First-principles data

* Nb2AsP in Imm2, (010) surface, 8.5 Å film: WC (remark: doubtful: it includes the strain energy of another functional's geometry) surface energy 2.7 J/m2
* (112̄0) Mo₃CrN₄ surface in No. 187, d_slab = 7.0 Å: SevenNet-l3i5 (machine-learned potential) surface energy 2.0 J/m2
* (112̄0) WC-type MoC surface, d_slab = 7.3 Å: DFT-PBEsol (remark: doubtful: it includes the strain energy of another functional's geometry) surface energy 3.8 J/m2
* C49 HfSi2 in Cmcm, (100) surface, 7.3 Å film: MACE-MPA-0 (machine-learned potential) surface energy 2.1 J/m2
* (010) In₂AsSb surface in No. 8, d_slab = 11.4 Å: DFT-PBE (remark: doubtful: it includes the strain energy of another functional's geometry) surface energy 0.3 J/m2
* (112̄0) IrCoSi₄ surface in No. 166, d_slab = 3.9 Å: DFT-PBE (remark: doubtful: it includes the strain energy of another functional's geometry) surface energy 1.4 J/m2
* (112̄0) Sr₂N surface in No. 166, d_slab = 3.9 Å: PET-MAD-S 1.6 (machine-learned potential) surface energy 0.4 J/m2
* (100) Cd₃SSe₂ surface in No. 119, d_slab = 6.5 Å: DFT-r2SCAN surface energy 0.4 J/m2
* (110) Fe₃Co₂Pt surface in No. 123, d_slab = 3.9 Å: DFT-r2SCAN (remark: doubtful: it includes the strain energy of another functional's geometry) surface energy 2.4 J/m2
* (112̄0) TaNbN surface in No. 156, d_slab = 6.2 Å: AM05 (remark: doubtful: it includes the strain energy of another functional's geometry) surface energy 3.1 J/m2
* (112̄0) CrMoCN surface in No. 156, d_slab = 5.6 Å: DFT-PBE (remark: doubtful) surface energy 2.3 J/m2
* MoPt in Pmma, (100) surface, 9.0 Å film: PET-MAD-S 1.6 (machine-learned potential) surface energy 2.5 J/m2
* (001) Na₂CdSnS₄ surface in No. 121, d_slab = 13.1 Å: PET-OMat-S (machine-learned potential) surface energy 0.6 J/m2
* (112̄0) VSiC₂ surface in No. 156, d_slab = 4.7 Å: DFT (LDA) (remark: doubtful: it includes the strain energy of another functional's geometry) surface energy 2.7 J/m2
* (001) FeB surface in No. 63, d_slab = 10.3 Å: DFT-PBE surface energy 3.0 J/m2
* GaInO3 in R-3, (10-11) surface, 8.6 Å film: DFT-PBEsol surface energy 1.7 J/m2